diamond cubic Si (Fd-3m)
functional: r²SCANh
TO phonon at Γ: 526 cm⁻¹
LO phonon at Γ: 526 cm⁻¹
expt.: zone-centre TO phonon 520 cm⁻¹ (bulk, zero pressure, Raman), zone-centre LO phonon 520 cm⁻¹ (single crystal, wafer substrate, Raman)